Simulation summary

Crystal  System  Method  Remark  Result
clean (110) facet of Mo  MoO2Cl2 adsorbed on a full inhibitor layer of methoxytrimethylsilane (bound by SiMe3(OMe) → SiC4H11O* + ½ H2; 2.6 per nm²), 1.54 nm² cell  r2SCAN+rVV10  -  shortest adsorbate–surface O–Mo distance (O of the adsorbate, Mo of the surface) 2.00 Å; interatomic distance of the closest molecule–surface molybdenum–molybdenum pair 2.57 Å; z-position of the precursor Mo relative to the top heavy atom of the undisturbed layer -3.0 Å; Bader charge of the adsorbate -2.03 e
polar orthorhombic (Pca21) HfO2 with Ti on 6.25% of the cation sites  (111) film at +1% biaxial strain, one quasi-random Hf30Ti2O64 cell, single domain, axis 1 the long one and 3 along the polarization as counted from fluorite  r2SCAN+rVV10  not checked against measurements  elastic constant C$_{44}$ 92 GPa; elastic constant C$_{55}$ 78 GPa; elastic constant C$_{66}$ 128 GPa
reaction Ti(N(CH3)2)2Cl2* + H* → Ti(N(CH3)2)Cl2* + HN(CH3)2* on Si-terminated C54-TiSi2(111)  -  RPBE//rev-vdW-DF2  this method puts whole depositions too far uphill  reaction energy with each species adsorbed separately -0.29 eV
gas-phase dissociation Co(allyl)(CO)2 → Co(allyl)(CO) + CO  -  r2SCAN-D4//ωB97X-D3(BJ)  not checked against measurements; the double hybrid and the other functionals disagree  bond dissociation energy (BDE) at 0 K 2.15 eV